DFT results

Hg knocked out of GaAs at −2.5% strain
functional: PBEsol Born-Oppenheimer dynamics
atomic displacement threshold energy (E_d): 6.12 eV